wurtzite GaN (P6$_3$mc), complex formed by Li at the Ga position and a missing N atom, charge 0, spin 1/2, about Cs symmetry, nucleus: Ga with 4 N at 1.93 to 1.99 Å, 5.27 Å from the atom with the most spin, mean of 2 alike
functional: DD-PBE0 on HSE06 geometries
remark: this charge is never the stable one
⁶⁹Ga nuclear quadrupole coupling eQV_zz/h: 14.9 MHz
spin-up minus spin-down electron count in the atom's Voronoi cell: 0.004 electrons